First-principles data

Mn13Co2 [C2/m], at 5 GPa; r²SCAN (remark: doubtful); magnetic moment per atom 0.12 Bohr magnetons per atom
MnCo2PtNi4 [P4/mmm]; r²SCAN; magnetic moment per atom 1.32 Bohr magnetons per atom